When Ga3AlNP3 in Pmm2 is calculated with PET-OMat-S (machine-learned potential), the heat of formation is -0.43 eV atom⁻¹. We ran r2SCAN on TaRu2Al2Ge in I4/mmm and found that its heat of formation is -0.49 eV atom⁻¹. We ran r²SCAN+D3(BJ) on V2Sn2S3Se5 in P3m1 (spins alternating (10-10) planes) (remark: doubtful: it includes the strain energy of another functional's geometry) and found that its relative energy vs. FM start is 55.05 meV per V atom. We ran r²SCAN+SOC on LuScNb2Si2 in P4mm and found that its calculated electronic band gap is 0.00 eV. When CuAlSnSe4 in Imma is calculated with r2SCAN, the electron band mass is 0.13 m_e. When BaLa2PdO5 in P4/mbm is calculated with PBEsol, the heat of formation is -2.70 eV atom⁻¹. When GdMnRuGe2 in I-4m2 is calculated with MACE-MPA-0 (machine-learned potential) (remark: not the ground state), the Voigt–Reuss–Hill shear modulus is 56.74 GPa, the E_Hill is 148.1 GPa, the elastic stiffness constant C11 is 171.5 GPa, the elastic stiffness constant C12 is 101.4 GPa, the elastic stiffness constant C13 is 102.0 GPa and the elastic stiffness constant C33 is 188.4 GPa. When RbCuC2 in P4/mmm is calculated with r²SCAN+D3(BJ), the harmonic average of the effective mass of holes over crystal directions is 0.986 m_e.